At the GGA-PBE level, a neutral zirconium-on-osmium antisite defect in B2 ZrOs (supercell of 32 atoms) shows a DOS near EF (about ±0.4 eV) of 0.426 states/eV per atom.
At the LAK level, aluminum substituting for silicon (next to 4 Ge) in Ge3Si2C (#156) (1 of 8 replaced) shows a DOS near EF (about ±0.4 eV) of 0.117 states/eV per atom.
At the RPBE level, gold substituting for nickel (16-fold site) in AuBe5-type Ni5Zr (1 of 20 replaced) (remark: doubtful) shows a DOS near EF (about ±0.4 eV) of 1.002 states/eV per atom and an electron spin polarization in an energy window around EF of -13.39 %.
According to rVV10, thorium ruthenium germanide (ThRu2Ge2) (#139) has a DOS near EF (about ±0.4 eV) of 0.474 states/eV per atom.
According to GGA-PBE, a neutral Li vacancy (site 1 of 2) in Li2Zn (Cm) (27-atom cell) has a DOS near EF (about ±0.4 eV) of 0.389 states/eV per atom.
According to PW91, intermetallic AgAu2 (#71) has a DOS near EF (about ±0.4 eV) of 0.261 states/eV per atom.
At the TPSS level, WIrO4 (P21/c) shows a DOS near EF (about ±0.4 eV) of 0.470 states/eV per atom.
At the r2SCAN meta-GGA level, hexagonal Fe2P (remark: doubtful) shows a DOS near EF (about ±0.4 eV) of 0.571 states/eV per atom and an electron spin polarization in an energy window around EF of -61.77 %.
At the r2SCAN meta-GGA level, intermetallic AlCu (#166) shows a DOS near EF (about ±0.4 eV) of 0.296 states/eV per atom.
At the GGA-PBEsol level, a neutral phosphorus-site vacancy (site 2 of 4) in tantalum tungsten molybdenum phosphide (TaWMo4P6) (#25) (supercell of 24 atoms) shows a DOS near EF (about ±0.4 eV) of 0.500 states/eV per atom.
According to PBE+D3(BJ), ReSSe (#187) has a DOS near EF (about ±0.4 eV) of 0.769 states/eV per atom.
At the GGA-PBEsol level, Heusler InAg2Li (remark: doubtful) shows a DOS near EF (about ±0.4 eV) of 0.294 states/eV per atom.
At the r2SCAN meta-GGA level, cobalt nickel hydride (CoNiH2) (#123) shows a DOS near EF (about ±0.4 eV) of 0.556 states/eV per atom, an electron spin polarization in an energy window around EF of -58.43 % and a largest on-site spin moment of 1.451 μ_B.
According to GGA-PBE, tantalum substituting for tungsten (site 2 of 3) in intermetallic W5Mo (#65) (dopant: Ta, 5%) has a DOS near EF (about ±0.4 eV) of 0.493 states/eV per atom.
According to RPBE, a neutral tantalum-site vacancy in TaTiCN (#160) (supercell of 28 atoms) has a DOS near EF (about ±0.4 eV) of 0.278 states/eV per atom.
According to r2SCAN meta-GGA, lithium magnesium mercury germanide (Li4MgHg2Ge) (#160) has a DOS near EF (about ±0.4 eV) of 0.230 states/eV per atom.
At the PW91 level, indium substituting for nickel in hexagonal NiSe (#194) (1 of 16 replaced) shows a DOS near EF (about ±0.4 eV) of 0.668 states/eV per atom.
According to GGA-PBEsol, antimony substituting for molybdenum in MoNbCN (#156) (dopant: Sb, 25%) has a DOS near EF (about ±0.4 eV) of 0.432 states/eV per atom.
At the GGA-PBEsol level, a neutral niobium-site vacancy in tantalum niobium nitride (Ta2NbN3) (#174) (supercell of 36 atoms) shows a DOS near EF (about ±0.4 eV) of 0.199 states/eV per atom.
According to PBE+rVV10L, a neutral silicon-site vacancy (next to 4 Co) in cobalt nickel silicide (Co2NiSi6) (#139) (supercell of 45 atoms) has a DOS near EF (about ±0.4 eV) of 0.282 states/eV per atom.
According to WC, hafnium tantalum tungsten carbide (Hf2Ta2WC5) (#44) has a DOS near EF (about ±0.4 eV) of 0.297 states/eV per atom.
According to DFT-LDA, carbon substituting for nitrogen (site 3 of 5) in tantalum niobium nitride (TaNb4N5) (#38) (dopant: C, 10%) has a DOS near EF (about ±0.4 eV) of 0.260 states/eV per atom.
According to GGA-PBEsol, a neutral nickel-on-cobalt antisite defect in intermetallic Co2PtNi (#47) (supercell of 32 atoms) has a DOS near EF (about ±0.4 eV) of 1.158 states/eV per atom, an electron spin polarization in an energy window around EF of -63.16 %, a net spin magnetic moment per cell of 35.96 μ_B and a largest on-site spin moment of 1.801 μ_B.
According to GGA-PBE, Td-WTe2 has a DOS near EF (about ±0.4 eV) of 0.295 states/eV per atom.